Computed values

cubic perovskite CsYbCl3 in Pm-3m, +2.4% uniaxial strain along [110] by BLYP+D3(BJ) => strain energy E_s 1.866 meV/atom, σ (uniaxial, tension positive) 0.783 GPa
L10 AuCu, [001] axis strained by -2.4%, remaining dimensions unchanged by r2SCAN (remark: doubtful: the k-mesh, or the interpolation on it, may be too coarse) => strain energy E_s 5.589 meV/atom, σ (uniaxial, tension positive) -4.525 GPa
CaAlGa3O7 in P1, #1, [010] axis strained by +2%, remaining dimensions unchanged by r2SCAN => strain energy E_s 2.499 meV/atom, σ (uniaxial, tension positive) 3.116 GPa
In3Ga2P4Sb in R3m, -0.8% biaxial strain in the (0001) plane by PBEsol => strain energy E_s 1.320 meV/atom, mean biaxial stress (tension positive) -1.078 GPa
mercury telluride in F-43m, #216, [110] axis strained by -1.5%, remaining dimensions unchanged by Stillinger-Weber (force field) => strain energy E_s 1.523 meV/atom, σ (uniaxial, tension positive) -0.973 GPa
GaAl3N4 in Amm2, #38, +1% uniaxial deformation along [100] by r2SCAN-L => strain energy E_s 1.039 meV/atom, σ (uniaxial, tension positive) 3.135 GPa
Mg2PN3 in Cmc21, +1% biaxial strain in the (100) plane by PET-OMat-S (machine-learned potential) => strain energy E_s 1.806 meV/atom, mean biaxial stress (tension positive) 2.658 GPa
α-tungsten carbide, +3% equibiaxial strain in (11-20), other strain components zero by PET-MAD-S 1.6 (machine-learned potential) => strain energy E_s 50.13 meV/atom, mean biaxial stress (tension positive) 24.74 GPa
InAl4SbAs4 in R3m, -1% biaxial strain in the (11-20) plane by PBEsol => strain energy E_s 2.041 meV/atom, mean biaxial stress (tension positive) -1.311 GPa
AlGaN2 in R3m, #160, biaxially strained by -0.8% in the (0001) plane by LDA => strain energy E_s 2.355 meV/atom, mean biaxial stress (tension positive) -4.040 GPa
BaSrO4 in Cmmm, #65, biaxially strained by -1% in the (100) plane by BEEF-vdW => strain energy E_s 1.610 meV/atom, mean biaxial stress (tension positive) -1.363 GPa
NbCoSi in F-43m, #216, +4.5% uniaxial deformation along [111] by BEEF-vdW => strain energy E_s 22.71 meV/atom, σ (uniaxial, tension positive) 10.84 GPa
In2AlP2As in P3m1, #156, +1% equibiaxial strain in (0001), other strain components zero by GFN1-xTB (tight binding) => strain energy E_s 2.290 meV/atom, mean biaxial stress (tension positive) 1.461 GPa
B4 magnesium selenide, -0.75% uniaxial deformation along [11-20] by r2SCAN => strain energy E_s 0.237 meV/atom, σ (uniaxial, tension positive) -0.372 GPa
LaCuAl2Ga in I4mm, #107, biaxially strained by -1.5% in the (001) plane by MACE-MPA-0 (machine-learned potential) => strain energy E_s 3.333 meV/atom, mean biaxial stress (tension positive) -1.853 GPa
Pb3SeTe2 in Immm, +2% biaxial strain in the (001) plane by BEEF-vdW => strain energy E_s 6.106 meV/atom, mean biaxial stress (tension positive) 1.379 GPa
silicon monotelluride in Cmc21, #36, biaxially strained by -3% in the (010) plane by rVV10 => strain energy E_s 14.98 meV/atom, mean biaxial stress (tension positive) -2.801 GPa
Cu2HgSiS4 in Pc, #7, under +1.5% shear between [001] and [010] by CHGNet 0.3.0 (machine-learned potential) => strain energy E_s 0.129 meV/atom, stress in shear 0.120 GPa
pyrite-type SiN2, -1% uniaxial deformation along [111] by PBEsol => strain energy E_s 1.911 meV/atom, σ (uniaxial, tension positive) -8.417 GPa
SiO2 in I-42d, +1% uniaxial strain along [110] by SCAN+rVV10 => strain energy E_s 0.160 meV/atom, σ (uniaxial, tension positive) 0.519 GPa
HgZn2SeTe2 in Imm2, #44, +0.5% uniaxial deformation along [010] by BEEF-vdW => strain energy E_s 0.122 meV/atom, σ (uniaxial, tension positive) 0.236 GPa
2H-YCuO2 in P63/mmc, -0.8% biaxial strain in the (10-10) plane by PET-OMat-S (machine-learned potential) => strain energy E_s 1.719 meV/atom, mean biaxial stress (tension positive) -2.229 GPa
CsAgPo in P4/nmm, #129, +3% equibiaxial strain in (001), other strain components zero by r2SCAN+SOC => strain energy E_s 7.491 meV/atom, mean biaxial stress (tension positive) 0.997 GPa
In2Ga2N3As in Pmm2, #25, biaxially strained by +3.6% in the (010) plane by PET-OMAD-S (machine-learned potential) => strain energy E_s 22.57 meV/atom, mean biaxial stress (tension positive) 5.886 GPa
InAl3P4 in P3m1, #156, under +6.75% shear between [0001] and [1-100] by r2SCAN => strain energy E_s 11.29 meV/atom, stress in shear 2.454 GPa
Al5As4Sb in I-4m2, +0.5% uniaxial strain along [001] by PBEsol => strain energy E_s 0.117 meV/atom, σ (uniaxial, tension positive) 0.330 GPa
PbSnSSe in R-3m, #166, -3% equibiaxial strain in (0001), other strain components zero by r2SCAN+rVV10 => strain energy E_s 19.98 meV/atom, mean biaxial stress (tension positive) -4.289 GPa
B3 beryllium selenide, +1.6% equibiaxial strain in (110), other strain components zero by PBEsol => strain energy E_s 4.609 meV/atom, mean biaxial stress (tension positive) 2.996 GPa
Ba2ZrTiN4 in P4mm, +1.2% biaxial strain in the (001) plane by LDA => strain energy E_s 3.308 meV/atom, mean biaxial stress (tension positive) 2.707 GPa
Co2ZrGe2 in I4/mmm, #139, biaxially strained by +1.6% in the (110) plane by PET-OMat-S (machine-learned potential) => strain energy E_s 6.810 meV/atom, mean biaxial stress (tension positive) 4.567 GPa
SrSnF6 in P312, #149, under +5.4% shear between [11-20] and [1-100] by r2SCAN+D3(BJ)-ATM => strain energy E_s 0.863 meV/atom, stress in shear 0.311 GPa
MoSnO4 in P213, #198, +3% equibiaxial strain in (001), other strain components zero by r2SCAN => strain energy E_s 3.671 meV/atom, mean biaxial stress (tension positive) 1.036 GPa